* adsorbed NO on the hydroxylated (-111) surface of monoclinic HfO2, with 2.3 terminal and 2.3 bridging OH groups per nm², coverage 0.76 per nm², intact: r2SCAN+rVV10 (remark: not checked against measurements) adsorption energy, negative when adsorption is favourable -0.58 eV
* AlMe2Cl adsorbed on GaN(0001), with OH on three in four of the top Ga atoms and H2O on the rest, coverage 0.95 per nm², intact: ωB97M-V//r2SCAN+rVV10 (remark: not checked against measurements; the slab has an unscreened polarization field; counts from the monomer, though the vapour can be largely dimers; the surface is metastable, as it has a lower form) adsorption energy, negative when adsorption is favourable -1.67 eV
* AlMe2Cl adsorbed on amorphous Al2O3 with 7.2 OH per nm², coverage 0.90 per nm², intact: ωB97M-V//r2SCAN+rVV10 (remark: not checked against measurements; one small patch, and a learned potential made the glass; counts from the monomer, though the vapour can be largely dimers; the surface is metastable, as it has a lower form; a bond of the surface opens) adsorption energy, negative when adsorption is favourable -2.28 eV
* HCl adsorbed on amorphous SiO2 with 2.1 OSiMe3 and 2.1 OH per nm², coverage 0.69 per nm², intact: r2SCAN+rVV10 (remark: not checked against measurements; one small patch, and a learned potential made the glass; the surface is metastable, as it has a lower form) adsorption energy, negative when adsorption is favourable -0.41 eV
* HfCp(NMe2)3 adsorbed on hydroxylated hexagonal La2O3(0001), with 10.0 OH per nm², coverage 0.83 per nm², intact: r2SCAN+rVV10 (remark: not checked against measurements; one of several forms of this termination; the surface is metastable, as it has a lower form) adsorption energy, negative when adsorption is favourable -1.36 eV
* HF on a suspended single layer of WSe2, coverage 0.66 per nm², intact: RPA@PBEsol//r2SCAN+rVV10 (remark: not checked against measurements) adsorption energy, negative when adsorption is favourable -0.07 eV
* CHF3 adsorbed on Ge(100)-(2×1), with one H on each dimer atom, coverage 0.78 per nm², intact: r2SCAN+rVV10 (remark: not checked against measurements) adsorption energy, negative when adsorption is favourable -0.22 eV
* CH2CH2CH2CH2CH2CH2 ring adsorbed on Ru(10-15): rev-vdW-DF2 (remark: this method missed its lab check) surface binding energy of the adsorbate, Eb (negative if bound) -0.83 eV, E_form using CH4 gas and H2 gas as references 2.99 eV